DFT results

gas-phase reaction Fe(C6H6)(C4H6) → Fe(C6H6) + butadiene, C4H6: butadiene; a collision-limit estimate on ωB97M(2)//PBE0-D3(BJ) (remark: not checked against measurements; the functionals disagree widely; far from the other functionals); log10(k∞,max/s⁻¹) at 200 °C: -24.7; log10(k∞,max/s⁻¹) at 300 °C: -16.9; log10(k∞,max/s⁻¹) at 400 °C: -11.4
clean (111) surface of Cu, reaction RuCp2 → Ru(C5H5)* + C5H5* (dissociative adsorption), periodic surface cell, 0.88 nm²; rev-vdW-DF2//r2SCAN+rVV10 (remark: r2SCAN+rVV10 missed its lab check on barriers; a higher saddle may lie on the way; the saddle covers only a later part of the step; the saddle covers only part of the step); E_a from the adsorbed state: 1.40 eV; energy of the transition state above the separated reactants: 0.84 eV; E_a,rev (from an intermediate): 0.96 eV; max(E_j − E_i) over all states i and later states j of the reaction path: 1.40 eV